Crystal, Space group, Case, Theory, Remark, Result, experiment
KAlMo2O8, P-3m1, "neutral Mo interstitial, 36-atom cell", GGA-PBE, -, largest displacement magnitude among host-lattice atoms 0.898 Å, -
NiCu, -, "(100) film, about 8 Å thick ({111} on the underlying cubic axes), with Pd for the outermost Cu", GGA-PBEsol, -, spin polarization near the Fermi level -63.92 %, -
BiAs2Sb3Se4Te5, -, 2D slab, r²SCAN+rVV10, doubtful: it includes the strain energy of another functional's geometry, mixing energy relative to isostructural Bi3Sb3Se4Te5 and As3Sb3Se4Te5 sheets 6.619 meV per atom, -
MgZnSi2O6, "R3, No. 146", -, GGA-PBE, -, E_f -2.4 eV atom⁻¹, -
alpha-cristobalite silica, "P41212, No. 92", "neutral vacancy on the O sublattice (V_O), in the oxygen-rich limit, using a cell of 24 atoms", SevenNet-l3i5 (machine-learned potential), -, ΔEf 5.3 eV, -
Cd4Se3S, Cm, -, GGA-PBEsol, -, volume 28 Å³/atom, -
Ta2VC3, Immm, -, GGA-PBE, -, volume 10 Å³/atom, -
Pt2SSe3, P3m1, -, PBE+rVV10L, -, "near-Fermi-level density of states (DOS, window half-width ≈ 0.4 eV) 0.233 states/eV per atom", -
Cd2PCl, "R3m, No. 160", "(11-20) face, 4.3 Å thick film", r²SCAN, -, mean nearest-neighbour distance 2.466 Å; z_max − z_min of the slab's atomic positions 3.103 Å; minimum distance between any two atoms 2.427 Å, -
In3Sb2As, "Cmc21, No. 36", -, GGA-PBE, doubtful: it includes the strain energy of another functional's geometry, mixing energy relative to InSb and InAs in the P63mc structure 6.493 meV per atom, -
ordered InAs0.5Sb0.5, "P3m1, No. 156", "(11-20) face, 6.7 Å thick film", HSE, -, ionization potential (IP) 5.4 eV, -
iron, "Fm-3m, No. 225", "(001) face, 13.6 Å thick film", PET-OMat-S (machine-learned potential), -, surface formation energy 2.6 J/m2, "Fe (phase not stated): mean surface energy 2 J/m² (solid, at elevated temperature)"
nantokite (copper(I) chloride), -, "(110) face, 7.7 Å thick film", GGA-PBE, "doubtful: the cells may differ in a second way, such as a distortion that only some of them made, so their differences needn't come from the stated change", calculated band gap 1.8 eV, bulk CuCl (F-43m): band gap 3.4 eV (direct)
MoSTe, Cm, "V substituting for Mo (site 1 of 3), 1 in 9", r²SCAN, doubtful: it includes the strain energy of another functional's geometry, substitution energy E_sub 0.1 eV, -
In2GaAlN4, "P3m1, No. 156", "(11-20) face, 6.7 Å thick film", HSE06@PBE, -, EA 4.3 eV, -
W2Co2BP, Pmn21, "(010) surface, 11.7 Å film", GGA-PBEsol, -, surface formation energy 3.0 J/m2, -
Janus SnSSe, -, "2D slab, layer number N = 1", HSE06@PBE, doubtful, ionization potential (IP) 6.8 eV, -
Ru3Rh2NiAl6, C2/m, "neutral Ru vacancy (14-fold site), 24-atom cell, from the pure elements", AM05, doubtful: it includes the strain energy of another functional's geometry, ΔEf 1.8 eV, -
Li2AuGa, "F-43m, No. 216", "neutral Li-on-Ga antisite (Li_Ga), 32-atom host supercell", GGA-PBEsol, -, mean outward NN displacement Δr around the defect 0.017 Å; largest displacement magnitude among host-lattice atoms 0.057 Å, -
InGaSe3, "R3m, No. 160", "2D slab, layer number N = 1", DFT-LDA, -, electron effective mass 0.14 m₀, -
SnSi5C6, "P3m1, No. 156", "neutral Li interstitial defect (Li_i), relative to the pure elements, supercell of 48 atoms", SevenNet-l3i5 (machine-learned potential), -, ΔEf 1.3 eV, -
WSSe, "P-3m1, No. 164", "neutral vacancy on the S sublattice (V_S), relative to the pure elements, supercell of 24 atoms", PET-OMAD-S (machine-learned potential), doubtful: it includes the strain energy of another functional's geometry, ΔEf 3.5 eV, -
Zr2AlN, P63/mmc, "(10-10) surface, 14.1 Å film", GGA-PBE, -, surface formation energy 2.2 J/m2, -
ZrNbC2, R-3m, "neutral Nb vacancy, 28-atom cell, from the pure elements", r²SCAN, doubtful: it includes the strain energy of another functional's geometry, ΔEf 6.4 eV, -